1. AlO3V [No. 161], moments aligned ferromagnetically: DFT (LDA) density of states within about 0.2 eV of the Fermi level 0.718 states/eV per atom, spin polarisation near the Fermi level 100 %, largest spin moment on one atom 1.822 μB
2. LaLi3 [No. 123]: DFT-PBE lowest optical phonon at the zone centre (negative if imaginary) -131.6 cm⁻¹
3. NaSrHfBiO6 [F-43m]: PET-OMAD-S+D3(BJ) (machine-learned potential) volume 13.6 Å³/atom
4. Ag2BrF [No. 166]: DFT-PBE formation energy -0.65 eV/atom
5. copper gallium diselenide (CuGaSe2) [No. 123]: DFT-PBE density of states within about 0.2 eV of the Fermi level 0.392 states/eV per atom, mean Fermi velocity 7.676 10⁵ m/s
6. 4H-ZnS [P63mc]: WC (remark: doubtful: it includes the strain energy of another functional's geometry) energy relative to the R3m (form 1) structure -0.12 meV/atom
7. Sn5MgO6 [P4mm]: LAK mean electron effective mass 0.38 m_e
8. ordered Ga0.5Al0.5N [No. 156], +1% uniaxial strain parallel to [0001]: DFT-PBEsol volume 11.0 Å³/atom
9. HfMoO5 [No. 31], -1.2% uniaxial strain parallel to [010]: DFT-PBE lattice constant a 3.858 Å, lattice constant b 3.922 Å, lattice constant c 13.31 Å, density 5.843 g/cm³, mean distance to the nearest neighbour 1.888 Å, shortest distance from Mo to its first shell of neighbours 1.732 Å
10. osbornite (titanium nitride), +0.8% uniaxial strain parallel to [111]: GFN1-xTB (tight binding) energy relative to the unstrained cell 0.539 meV/atom, uniaxial stress, positive in tension 2.130 GPa
11. Lu2Mn2O5 [No. 55]: PBE+U lattice constant a 6.148 Å, lattice constant b 11.48 Å, lattice constant c 3.395 Å
12. aluminum arsenide (AlAs) [No. 186], keeping the AlP lattice: DFT (LDA) computed smallest direct gap 2.046 eV; vs measured: unstrained AlAs (zinc blende, F-43m): smallest direct gap 3.03 eV (300 K)